DFT results

Q: What does rev-vdW-DF2 give for V_S^0 (site 1 of 3) in NbPtS3Se (space group Pm) (24-atom simulation cell)?
A: The electronic density of states near the Fermi level (within about 0.4 eV) is 0.360 states/eV per atom.

Q: What does DFT-LDA give for ordered Cs0.5Rb1.5CdSnTe4 (space group P222) (remark: doubtful: it includes the strain energy of another functional's geometry)?
A: The formation energy referenced to the I-42m phases of Rb2CdSnTe4 and Cs2CdSnTe4 is 2.228 meV atom⁻¹.

Task: estimate the DFT (r2SCAN) result for a (11-20) film of Sc4Pt2CuZn (about 9 Å thick ({110} on the underlying cubic axes), with Au for the outermost Cu).
Answer: work function Φ 3.70 eV

Q: What does MS-B86bl give for the Zr2TiIr2In3(010) surface (space group Amm2) (19.3 Å thick film) (remark: doubtful: it includes the strain energy of another functional's geometry)?
A: The specific surface energy is 1.84 J/m².

Task: estimate the r2SCAN+SOC result for FrNaH2 (space group P4/nmm).
Answer: volume per atom 23.4 Å³ per atom

Task: estimate the DFT (PBEsol) result for the KSmS2(11-20) surface (space group R-3m) (6.2 Å thick film).
Answer: average nearest-neighbor distance 2.796 Å, extent of the slab's atomic coordinates along the surface normal 4.266 Å and minimum interatomic distance 2.654 Å

Q: What does r2SCAN+SOC give for Nb_Al in B2 RuAl (1 in every 16 substituted)?
A: The electronic density of states near the Fermi level (within about 0.4 eV) is 0.701 states/eV per atom.

Q: What does DFT (PBEsol) give for K3HSe2O8 (space group C2/m)?
A: The maximum phonon frequency at Γ (simulation cell) is 1537 cm^-1.

Q: What does DFT-LDA give for ordered K0.5Na0.5HgBr3 (space group R-3) (remark: doubtful)?
A: The directional harmonic mean hole mass ⟨1/m_h*⟩⁻¹ is 1.587 m_e.

Q: What does HSEsol give for the Mg2Pb3S4Se(11-20) surface (space group R-3m) (4.0 Å thick film)?
A: The valence band maximum below the vacuum level is 5.84 eV.

Task: estimate the OFR2 result for Ta_Pt in PtTe (space group R-3m) (1 in every 14 substituted).
Answer: electronic density of states near the Fermi level (within about 0.4 eV) 0.467 states/eV per atom

Q: What does DFT (PBEsol) give for a film with its surfaces parallel to the (110) planes of ordered AlP0.5As0.5 (thickness t ≈ 8 Å)?
A: The conduction band minimum below the vacuum level is 4.42 eV.

Q: What does mBEEF give for Ca3Pd9B2Sn (space group P-3m1)?
A: The electronic density of states near the Fermi level (within about 0.4 eV) is 0.314 states/eV per atom.

Experimentally, Fe3Ga (Fm-3m) has an ordered moment of 2.18 μB (for Fe, 298 K, site D).
Task: estimate the hybrid DFT (HSE06) result for D019 Fe3Ga (space group P63/mmc).
Answer: electronic density of states near the Fermi level (within about 0.4 eV) 0.370 states/eV per atom, spin polarisation near the Fermi level -36.85 % and maximum spin magnetic moment on a single atom 2.991 Bohr magnetons

Q: What does DFT (r2SCAN) give for Cd substituting for Pd (6-fold site) in BaPd5 (space group P6/mmm) (1 in 30) (remark: doubtful)?
A: The ΔE_sub is -0.75 eV.

Q: What does SOGGA give for the La3Co(100) surface (space group Pnma) (10.4 Å thick film) (remark: doubtful: it includes the strain energy of another functional's geometry)?
A: The specific surface energy is 1.07 J/m².

Q: What does vdW-DF-cx give for SrCu3Si2 (space group P63/mmc)?
A: The electronic density of states near the Fermi level (within about 0.4 eV) is 0.359 states/eV per atom.

Task: estimate the DFT (PBEsol) result for S_B (site 2 of 2) in beta-MoB2 (1 in every 16 substituted).
Answer: ΔE_sub 5.57 eV

Task: estimate the HSEsol result for the Ti4Ni2P3(010) surface (space group Amm2) (10.7 Å thick film) (remark: doubtful: the smearing may have much effect on the result).
Answer: work function Φ 3.60 eV

Q: What does DFT (PBEsol) give for C_i^0 in Hf6TiC7 (space group R-3m) (42-atom simulation cell) (remark: doubtful: it relaxed to a cell whose proportions differ from the given one's by over 8%)?
A: The electronic density of states near the Fermi level (within about 0.4 eV) is 0.176 states/eV per atom.

Task: estimate the hybrid DFT (HSE06) result for PdPtIn2 (space group P4/mmm).
Answer: bulk modulus B_0 145 GPa

Task: estimate the PET-OMat-S (machine-learned potential) result for Ni_Pd (12-fold site) in YPd5Si (space group P4/mmm) (1 in every 20 substituted).
Answer: ΔE_sub 1.02 eV

Task: estimate the r2SCAN+SOC result for Hg_Au in Mg5AuZn2 (space group I4/mcm) (25% Hg substitution).
Answer: electronic density of states near the Fermi level (within about 0.4 eV) 0.307 states/eV per atom

Q: What does DFT (r2SCAN) give for ordered Cd0.2Mg0.4Zn0.4O (space group C2)?
A: The volume per atom is 12.6 Å³ per atom.